| Formula | Space group | Case | Theory | Surface energy [J/m2] |
|---|---|---|---|---|
| NiSO4 | Cmcm | (112) surface | r2SCAN+U | 0.65 |
| tetragonal TiNiCu(1 1 2) | #107 | no spin | r²SCAN | 2.19 |
| tetragonal TlAlAs2(1 0 1) | #122 | - | r²SCAN | 0.57 |
| corundum-type V2O3(0001) | - | - | r²SCAN | 1.56 |